Task: estimate the PBEsol on HSE06 geometries result for an O vacancy with added F (charge +1; 5.1 Å into the amorphous Al2O3 from the interface; nearest its centre are F at 0.0 Å, Al at 1.8 Å and Al at 2.0 Å) in a stack of all-amorphous Al2O3-on-In3GaZn2O8 stack (remark: atoms' shifts narrowly missed their lab check; one small model of the interface).
Answer: initial-state ΔBE(O 1s) due to the defect (single atom, lower ΔBE of 2 site types 3.2 Å from defect center) 0.31 eV, initial-state ΔBE(O 1s) due to the defect (single atom, higher ΔBE of 2 site types 3.2 Å from defect center) 0.40 eV, initial-state ΔBE(Al 2p) due to the defect (single atom, lower ΔBE of 2 site types 3.5 Å from defect center) 0.22 eV and initial-state ΔBE(Al 2p) due to the defect (single atom, higher ΔBE of 2 site types 3.5 Å from defect center) 0.38 eV

Q: What does PBEsol on HSE06 geometries give for an O vacancy (charge 0; 4.2 Å into the amorphous Al2O3 from the interface; nearest its centre are Al at 1.5 Å, Al at 1.8 Å and Al at 1.9 Å) in a stack of all-amorphous ZrO2-on-Al2O3 stack (remark: atoms' shifts narrowly missed their lab check; one small model of the interface)?
A: The initial-state ΔBE(O 1s) due to the defect (single atom, lower ΔBE of 2 site types 3.4 Å from defect center) is -0.03 eV and the defect-induced O 1s XPS binding energy shift in the initial-state approximation, averaged over the 2 atoms forming the higher-valued of 2 sets located 3.4 Å from the center of the defect is 0.04 eV.